When Mn8CoNi3Al4 (No. 215) (+1.6% strain applied along the [110] axis) is calculated with SOGGA (remark: doubtful), the density of states N(E) averaged over approximately E_F ± 0.4 eV is 0.829 states/eV per atom, the spin polarization near the Fermi level is -2.11 % and the maximum spin magnetic moment on a single atom is 2.652 Bohr magnetons.
When TaWS2Te2 (P3m1) (-2.4% biaxial strain in the (0001) plane) is calculated with OFR2 (remark: doubtful: the average over energy may be far from the value at the Fermi level itself, and can even change the other way), the density of states N(E) averaged over approximately E_F ± 0.4 eV is 0.519 states/eV per atom.
When MnSnSb2O8 (Cmmm) is calculated with DFT (PBEsol) (remark: not the ground state), the density of states N(E) averaged over approximately E_F ± 0.4 eV is 0.183 states/eV per atom, the spin polarization near the Fermi level is 64.77 %, the shear modulus (VRH average) is 69.05 GPa, the isotropic Young's modulus in the Voigt–Reuss–Hill (VRH) scheme is 182.5 GPa, the maximum spin magnetic moment on a single atom is 3.898 Bohr magnetons and the Poisson's ratio (Hill) is 0.322.
When FeCoSi (No. 62) (ε_biax = +2.4% in the (010) plane, all other strains zero) is calculated with HISS, the density of states N(E) averaged over approximately E_F ± 0.4 eV is 0.295 states/eV per atom, the spin polarization near the Fermi level is -36.40 % and the maximum spin magnetic moment on a single atom is 2.921 Bohr magnetons.
We ran DFT (PBEsol) on MnFeCo4Ga2 (No. 166) (R-3m ordering, 100% unlike pairs) and found that its density of states N(E) averaged over approximately E_F ± 0.4 eV is 0.541 states/eV per atom, its spin polarization near the Fermi level is 33.36 % and its maximum spin magnetic moment on a single atom is 2.755 Bohr magnetons.
We ran SOGGA on Ta2MoRu8Ni (No. 156) and found that its density of states N(E) averaged over approximately E_F ± 0.4 eV is 1.146 states/eV per atom.
When AgBiSb2Te4 (No. 69) is calculated with HSE06 hybrid DFT, the density of states N(E) averaged over approximately E_F ± 0.4 eV is 0.405 states/eV per atom.
When Ca2Ag2Ni7Au (No. 6) is calculated with r2SCAN+rVV10, the density of states N(E) averaged over approximately E_F ± 0.4 eV is 0.960 states/eV per atom.